DFT results

Compound  System  Method  Remark  Peak restoring force on the HfF5 group [eV/Å]  Δz(HfF5) at peak force [Å]  θ of ejected HfF5 (from the normal, on clearing the surface) [°]  Lateral center-of-mass kinetic energy of HfF5 upon detachment from the surface [eV]  KE_rot + KE_vib of HfF5 as it clears the surface [eV]  E_k(slab) when the HfF5 gets clear of the surface [eV]
a-HfO2 with each replaced O exchanged for 2 F, 5.0 per nm², starting from the bare surface  recoil ejection of HfF5 from the surface, kick along the outward normal to the group HfF5 as a whole with ligands that it shared with its neighbours, which has 1 Hf-F and 4 F-Hf bonds to the surface and whose Hf lies 1.87 Å below the highest atom, 1.19 nm² cell at 0 K, one trajectory after a recoil of 13.05 eV  r2SCAN molecular dynamics  a learned potential made the glass  5.59  0.50  7  0.07  0.90  0.86